First-principles data

Hf(OiPr)4 adsorbed on amorphous SiO2 with 4.1 OH per nm² (coverage 0.34 per nm², intact) was studied in r2SCAN+rVV10 (remark: one small patch, and a learned potential made the glass; the surface is metastable, as it has a lower form; at best metastable, as a reacted form is lower in r2SCAN+rVV10), where its net Bader charge of the adsorbate equals 0.08 e and its change in vacuum level on adsorption equals -0.19 eV.
the reaction MoCp(CO)2(NO)* → Mo(cyclo[CCHCHCHCH])(CO)2(NO)* + H* on Mo(110) precovered with 1.1 (Cp) per nm² (1.75 nm² cell) was studied in RPBE//rev-vdW-DF2 (remark: the barrier may be too high, as the path starts above the reactants' lowest state; the clean surface's value is doubtful), where its change in apparent activation energy relative to the clean surface, both measured from the gas phase equals 0.20 eV.
Ga/F co-substituted polar orthorhombic Hf0.5Zr0.5O2, Ga at 6.25% of the cation sublattice and F at 3.12% of the anion sublattice (zero stress, single Hf15Zr15Ga2O62F2 SQS cell, homogeneous polarization switching with polar and spacer layers interchanged) was studied in r²SCAN (remark: not checked against measurements; another path to the same state is lower), where its switching barrier Eb equals 63.6 meV per formula unit.
TiCl4 adsorbed on bare amorphous InGaZnO4 (coverage 0.86 per nm², intact) was studied in HSE06-D3//r2SCAN+rVV10 (remark: not checked against measurements; one small patch, and a learned potential made the glass), where its electronic adsorption energy ΔE_ads, exothermic negative equals -3.26 eV.
The reaction Zn* + 2 F* + 2 PMe3(g) → Zn vacancy + ZnF2(PMe3)2(g) at a top Zn atom (originally bonded to 4 F and 1 O) on F-terminated wurtzite ZnO(10-10) with 11.9 F/nm² (1.34 nm² surface cell) was studied in HSE06-D3(BJ)//r2SCAN+rVV10 (remark: not checked against measurements; the surface is metastable, as it has a lower form), where its energy of the overall reaction per atom removed equals 0.64 eV.
a substrate-free ZrO2 film 5 cation layers thick, cut parallel to the (-111) plane of the monoclinic P21/c crystal (1 O per face in a 44 Å² surface unit cell, each replaced with 2 Cl) was studied in r2SCAN+rVV10 (remark: not checked against measurements), where its surface energy γ (mean of both faces, relative to the crystal and free HCl and H2O at 0 K) equals 0.55 J/m², its energy above the monoclinic bulk (space group P21/c), with HCl and H2O referenced to the free molecules at 0 K equals 153.2 meV per cation, its surface reaction energy for HCl on the bare film, per O swapped for 2 Cl with H2O eliminated (negative if downhill) equals -2.242 eV, its absolute vacuum-level difference between the two surfaces equals 0.00 eV and its change in ionization potential relative to the bare film (from the bulk VBM, averaged over both surfaces) equals 0.91 eV.
Within HISS, Mg on Hf's site in monoclinic HfO2 [P21/c] (net spin 2 μB at charge +2 and 1 μB at charge +1) (remark: the same atoms are lower as another defect; the host also self-traps holes; such barriers missed their lab check, and real ones can be far lower) is found to have a classical barrier for hole capture at charge state +1 (configuration-coordinate diagram) of 0.09 eV.
Within r2SCAN+rVV10, one Cu adatom on 0.25 ML N/Ru(0001) (remark: not checked against measurements; the slab's magnetism may be an artefact; the added element's arrangement is assumed) is found to have an Ed (hopping, easiest direction) of 0.153 eV.
the oxidation of the Ga–As bond in the GaAs cluster model GaCl2(H2O)-AsH2 by H2O2 in aqueous solution (microsolvated by 3 additional H2O, c(etchant) = 1 mol/L, oxidation in multiple steps) was studied in r2SCAN-D4/SMD//B3LYP-D4 (remark: this method missed its lab check; in ωB97M-V/SMD it lies below a neighboring minimum, so is no barrier from that side; includes the metal's uptake of water; the metal may hold too few waters), where its G_rel(TS2) at 25 °C (Ga–As bond rupture, isolated reactants = 0) equals -268.9 kJ mol⁻¹.
Substitutional nitrogen on the oxygen site in YAG (Al5Y3O12) (atoms exchanged with reservoirs of the pure elements) was studied in HSE06 (remark: not checked against measurements), where its defect formation enthalpy with the Fermi energy at midgap equals 5.34 eV, its stable charge state q at midgap EF equals -1 e, its defect formation energy of the +4 charge state for EF at the valence band edge equals -0.83 eV, its defect formation energy of the +2 charge state for EF at the valence band edge equals 2.41 eV, its defect formation energy of the 0 charge state for EF at the valence band edge equals 5.75 eV and its defect formation energy of the -1 charge state for EF at the valence band edge equals 8.49 eV.
the reaction HF* → F* + H* on N/Ti-terminated TiN(100) was studied in harmonic transition-state theory on r2SCAN+rVV10//rev-vdW-DF2 (remark: the same calculation in rev-vdW-DF2 missed its lab check on barriers; no saddle, as the path falls straight to the products; a reactant or product has no intact minimum), where its log10 kb (s⁻¹ per site, unit coverages) at 300 °C equals 3.1.
Within r²SCAN, Ti at the coincidence interface of Mo(110) with N-terminated WC-type TaN(0001) (substituting on the most open Mo site, one solute atom per 1.05 nm², matched at 15:14 surface cells, rotated by 0.4°, TaN strained by 1.4% and -0.7%) (remark: not checked against measurements; an idealized interface, with no sites tried inside the TaN) is found to have a segregation energy ΔE_seg from a bulk Mo substitutional site (negative if bound) of 0.18 eV.
the reaction AlCpCl* → Al(Cp)* + Cl* on Al/Ir-terminated IrAl(110) was studied in r2SCAN+rVV10//rev-vdW-DF2 (remark: the same calculation in rev-vdW-DF2 missed its lab check), where its barrier height from the adsorbed reactant to the transition state equals 1.43 eV.
A beryllium substitutional in diamond cubic Si (under the most favourable growth conditions for the dopant, Δμ_Be = 0 eV and Δμ_Si = 0 eV relative to the elemental phases) was studied in r2SCAN with HSE06 band edges (remark: not checked against measurements), where its defect formation energy of the 0 charge state for EF at the valence band edge equals 2.51 eV, its defect formation energy of the -1 charge state for EF at the valence band edge equals 2.71 eV, its defect formation energy of the -2 charge state for EF at the valence band edge equals 3.19 eV and its defect formation enthalpy with the Fermi energy at midgap equals 2.04 eV.
Within rev-vdW-DF2//r2SCAN+rVV10, the reaction MoCl5 → MoCl4* + Cl* at a full inhibitor layer of butanethiol (bound by BuSH + OH* → C4H9S* + H2O; 5.7 per nm²) on model of the native oxide film on cobalt, wurtzite CoO(0001) with bridging OH at a surface density of 5.7 nm⁻² (1.40 nm² supercell) (remark: not checked against measurements; a surface atom is drawn up, over an unknown barrier; other bonds change too; this method nearly closes the oxide's gap) is found to have a ΔEr for forming the adsorbed products from the non-interacting reactants of -0.44 eV.
Rh(CH3)(CO)2_ads on rhodium (211) was studied in rev-vdW-DF2, where its shortest bond between an Rh atom of the adsorbate and an Rh atom of the surface equals 2.66 angstrom, its minimum bond length from adsorbed-species carbon to surface rhodium equals 2.00 angstrom, its longest Rh–C bond in the adsorbed species equals 2.37 angstrom, its longest C–H bond in the adsorbed species equals 1.15 angstrom, its Rh-H bond length of the adsorbed species equals 1.93 angstrom and its C-O bond length of the adsorbed species equals 1.18 angstrom.
Within r²SCAN, an In atom (neighbours O at 2.05, 2.24, 2.26, 2.29 and 2.57 Å; nearest metal Ga at 2.90 Å; 1.96 Å from the defect) with the most spin in its sphere at an O vacancy (charge +1; the missing O was bonded to 3 In; nearest metals In at 2.0 Å, In at 2.2 Å, In at 2.8 Å, Ga at 3.3 Å and Ga at 3.9 Å) in amorphous In-Ga-Zn oxide (In:Ga:Zn = 1:2:1) (remark: a learned potential made the glass; this form is never the stable one in HSE06) is found to have an atomic s spin population ρs in the PAW sphere of 0.092 electrons, a p-projected spin density integrated over the atomic PAW sphere of 0.053 electrons and a net spin of d character in the atom's projector augmented-wave sphere of 0.007 electrons.
Within HSE06 on r2SCAN geometries, an In atom (bonded to 5 O; 3.94 Å from the defect) at an O vacancy (charge 0; the missing O was bonded to 3 Ga; nearest metals Ga at 1.4 Å, Ga at 1.6 Å, Ga at 3.3 Å, Zn at 3.3 Å and Zn at 3.3 Å) in amorphous In-Ga-Zn oxide (In:Ga:Zn = 1:3:2) (remark: such values missed their lab check, which had only other elements; a learned potential made the glass) is found to have a nuclear quadrupole interaction constant C_Q(¹¹⁵In) of -232 MHz.
Within scalar-relativistic MP2, a pair of neutral Y and Nb atoms in vacuum (energies in the center-of-mass system, classical scattering by the repulsive branch of the lowest state identified) (remark: not checked against measurements; less sure, as one determinant describes the pair poorly; far from CCSD(T), as second order isn't enough) is found to have an elastic momentum-transfer cross section Qm at 100 eV of 4.75 Å², an elastic momentum-transfer cross section Qm at 300 eV of 3.07 Å², an elastic momentum-transfer cross section Qm at 1000 eV of 1.68 Å² and an elastic momentum-transfer cross section Qm at 3000 eV of 0.868 Å².
Within r²SCAN, a Zn atom (neighbours O at 1.90, 1.93, 1.99 and 2.06 Å; nearest metal Ga at 2.71 Å; 4.25 Å from the defect) at an O vacancy (charge +1; the missing O was bonded to 2 Ga and 2 Zn; nearest metals Ga at 1.9 Å, Zn at 2.4 Å, Zn at 2.4 Å, Ga at 2.7 Å and Ga at 3.5 Å) in a-In–Ga–Zn–O with cation ratio In:Ga:Zn = 1:3:6 (remark: not checked against measurements; a learned potential made the glass; the isotropic part lacks core polarization; this form is never the stable one in HSE06) is found to have an a_iso(⁶⁷Zn) of 6.0 MHz, a ⁶⁷Zn hyperfine coupling Axx (smallest-magnitude principal value) of 5.3 MHz, a ⁶⁷Zn hyperfine tensor eigenvalue of second-largest magnitude of 5.7 MHz and a largest-magnitude principal value of the ⁶⁷Zn hyperfine tensor of 6.9 MHz.
Sn on Si's site in zinc-blende GeSi [F-43m] was studied in HSE06, where its sole stable charge state equals 0.00 e.
Within harmonic transition-state theory on r2SCAN+rVV10//rev-vdW-DF2, the reaction Al(N(CH3)2)(C2H5)2* → Al(N(CH3)2)(C2H5)* + C2H5* on Al-terminated Al3Ti(110) (remark: the same calculation in rev-vdW-DF2 missed its lab check on barriers; the saddle is mainly another motion than the bond's breaking) is found to have a log10(k1/s⁻¹), forward step, T = 200 °C of 10.2, a log10(k1/s⁻¹), forward step, T = 300 °C of 10.4, a log10(k1/s⁻¹), forward step, T = 400 °C of 10.6, a log10 kb (s⁻¹ per site, unit coverages) at 300 °C of 8.0 and a log10 of the reaction probability per gas-surface collision at 300 °C of 0.0.
Within r²SCAN, an O atom (bonded to 2 In and 2 Zn at 1.98 to 2.24 Å) in amorphous In-Ga-Zn oxide (In:Ga:Zn = 1:1:2) (defect-free, quenched sample 6) (remark: such values missed their lab check; a learned potential made the glass) is found to have a ¹⁷O quadrupolar coupling constant C_Q of 3.81 MHz and a quadrupole asymmetry parameter η of 0.74.
Oxygen at an interstitial site next to substitutional aluminum on the silicon site in β-Si3N4 (charge 0, spin 1/2, about C1 symmetry, nucleus: Si with 4 N at 1.70 to 1.78 Å, 2.43 Å from the atom with the most spin) was studied in HSE06 (remark: the isotropic part lacks core polarization), where its isotropic part of the ²⁹Si hyperfine tensor equals 2.72 MHz and its anisotropic part b of the silicon-29 hyperfine interaction (where A∥ = a + 2b) equals -0.61 MHz.
Within harmonic transition-state theory on optB88-vdW//rev-vdW-DF2, the elementary step SiH2I* + * → SiHI* + H* on CoSi2(111) with Si termination (remark: the same calculation in rev-vdW-DF2 missed its lab check on barriers) is found to have a log10(k1/s⁻¹), forward step, T = 200 °C of 10.1, a log10(k1/s⁻¹), forward step, T = 300 °C of 10.6, a log10(k1/s⁻¹), forward step, T = 400 °C of 10.9 and a log10 kb (s⁻¹ per site, unit coverages) at 300 °C of 8.5.
the aqueous reaction between HF and SiH3-H that breaks the Si–H bond (explicit solvation by 3 further H2O, 1 mol dm⁻³ etchant, by an associative mechanism) was studied in B3LYP-D4/C-PCM (remark: this method missed its lab check), where its rise in G at 25 °C evaluated between the same two points as the ωB97M-V barrier equals 95.9 kJ mol⁻¹.
Si–O bond cleavage in Si(OH)2F-OSiH3 (SiO2 cluster model) by OH⁻ and N(CH3)4⁺ in aqueous solution (microsolvated by 3 additional H2O, c(preassociated etchant) = 1 mol/L, associative path) was studied in LC-ωPBE-D3(BJ)/SMD//B3LYP-D4 (remark: this method missed its lab check), where its Gibbs free energy barrier at 25 °C (largest rise from the reactants or any preceding minimum) equals 54.1 kJ mol⁻¹ and its lg(k/s⁻¹) per bond from Eyring theory at 25 °C and c(preassociated etchant) = 1 mol/L equals 3.3.
Within B2GP-PLYP-D3(BJ)//ωB97X-D3(BJ), the gas-phase ion-pair formation e⁻ + AlMe2(NHMe) → AlMe2⁻ + NHMe⁺ (rearranged) + e⁻ (remark: not checked against measurements) is found to have a thermodynamic threshold energy at 0 K of 9.48 eV.
The reaction O-H* + WF6 → O-WF5* + HF at a full inhibitor layer of aniline (bound by aniline + OH* → C6H6N* + H2O; 4.5 per nm²), less one molecule per cell, on amorphous Al2O3 with 7.2 OH per nm² (1.11 nm² cell, gas at 10 Pa) was studied in transition-state theory on r2SCAN+rVV10 (remark: not checked against measurements; from a constrained structure, not a true saddle; one patch of a glass that a learned potential made; the slab has a lower form; the true top may be higher; with estimated vibrations), where its log10 of the prefactor of the reaction from the adsorbed state in s⁻¹ at 400 °C equals 13.3 and its lg(k/s⁻¹) for the reaction starting from the adsorbed state, 400 °C equals 0.6.
A gain peak (mostly the O-H stretch of hydrogen-bonded OH bonded to Ge) in the infrared difference spectrum (after less before, reacting groups only, field normal to the surface, 20 cm-1 line width) of the step O-H* + Hf(NMe2)4 → O-Hf(NMe2)3* + HNMe2 on fully passivated Ge(100)-2×1 with one OH on each dimer atom along one side of the row and one H on each along the other (cell area 1.3 nm²) was studied in r2SCAN+rVV10 (remark: the product may have lower forms), where its harmonic frequency ω equals 3128 cm⁻¹.
Within PBEsol on r2SCAN geometries, solute Mo atoms in Ti5Si3 [P63/mcm] (rich conditions defined by equilibrium with the elemental solids or by vacancy formation energies falling to zero, other intermetallic or compound phases disregarded) (remark: the same calculation in r2SCAN missed its lab check; this route is in doubt) is found to have an equilibrium activation energy for diffusion by the Ti vacancy mechanism, relative to its most stable site (Ti-rich limit) of 6.06 eV and an activation energy for Ti-vacancy-mediated diffusion at equilibrium under Si-rich conditions, referenced to the most stable site of 4.72 eV.
Bi3Rh [Pnma] (structure optimized with r2SCAN, axes chosen so that c > a > b) was studied in LAK + Boltzmann transport with a constant mean free path (remark: the same calculation in r2SCAN missed its lab check; without dispersion, so weakly bound layers or chains may lie too far apart; the mean Hall coefficient's sign depends on the scattering that is assumed; so anisotropic that a polycrystal's value can lie far from the mean), where its ordinary low-field Hall coefficient RH for B ∥ a at 295 K (negative for electrons) equals 0.807 ×10⁻¹⁰ m³/C, its low-field Hall coefficient R0 for H ∥ b at T = 295 K equals 0.993 ×10⁻¹⁰ m³/C, its normal Hall coefficient at 295 K in a weak magnetic field parallel to c (negative for n-type conduction) equals 4.45 ×10⁻¹⁰ m³/C and its orientationally averaged weak-field ordinary Hall coefficient at 295 K equals 2.08 ×10⁻¹⁰ m³/C.